DFT results

Crystal & Symmetry & System & Method & Work function [eV] \\
\hline
orthorhombic Pd$_4$Cu$_5$ & Immm & (001) surface plane, d$_{slab}$ = 10.6 Å & HISS & 4.85 \\
monoclinic HfNbCoSi$_2$ & C2/m & (010) surface plane, d$_{slab}$ = 5.7 Å & r2SCAN+rVV10 & 4.42 \\